DFT results

vdW-DF3-opt2 predicts that SrFe2As2 (I4/mmm) has a formation energy per atom of -0.59 eV atom⁻¹.

DFT (r2SCAN) predicts that Sr2SnSe5 (P21212) has a formation energy per atom of -1.37 eV atom⁻¹.